## SrHfO<sub>3</sub> perovskite (2 Na_Sr + 1 O vacancy per 8 f.u.), lowest arrangement found, stress-free, space group Pm
r2SCAN+rVV10 results
remark: not checked against measurements
effective coordination number of Na: 5.3
largest displacement of Na from its ideal site: 0.35 Å
mean bond length of Hf: 2.063 Å
shortest bond of Hf: 1.932 Å
effective coordination number of Hf: 5.7
largest displacement of Hf from its ideal site: 0.22 Å